First-principles data

Q: What does r2SCAN+rVV10 give for the reaction O-H* + SiH2(NHtBu)2 → O-SiH(NHtBu)2* + H2 (first ligand exchange) on OH-covered a-SiO2 with 4.1 OH sites per nm² (1.45 nm² cell) (remark: one patch of a glass that a learned potential made)?
A: The highest occupied level of the slab (before the step, relative to vacuum) is -8.14 eV, the lowest unoccupied level of the slab (before the step, relative to vacuum) is -1.94 eV and the change in the cell's outward dipole (at the transition state, from the surface before the step) is 0.13 e Å.

Task: estimate the r2SCAN+rVV10 result for the etch step (*Si)2(*SiH)Si(NH2) + HF(g) + H2O(g) → (*Si)2(*SiH)SiF + H2O(g) + NH3(g) (HF replacing NH2, with H2O as the proton's relay) on Si(100)-(2×1) surface with one NH2 and one H per dimer (all NH2 on the same side of the dimer row) (1.18 nm² cell) (remark: its k-points omit Γ, so the gap may be too wide).
Answer: highest occupied level of the slab (before the step, relative to vacuum) -4.54 eV, lowest unoccupied level of the slab (before the step, relative to vacuum) -3.02 eV, highest occupied level of the slab (after the step, with any gaseous product gone, relative to vacuum) -4.74 eV and lowest unoccupied level of the slab (after the step, with any gaseous product gone, relative to vacuum) -3.20 eV